Computed values

Sn₄TeS₇ (space group P3m1, No. 156)
functional: GW (G0W0 from r²SCAN)
calculated E_gap: 1.7 eV

Hf₅Se₉Te (space group P3m1, No. 156), (0001) biaxial strain, ε = -2%
functional: HSE06+D3(BJ)
calculated E_gap: 0.0 eV

GaInPSb (space group R3m, No. 160), +3% uniaxial strain parallel to [11-20]
functional: SG4
calculated E_gap: 0.0 eV

ReTi₂S₃Se₃ (space group Cm, No. 8), fixed Hf₂ReS₃Se₃ cell
functional: hybrid DFT (HSE06)
calculated E_gap: 0.0 eV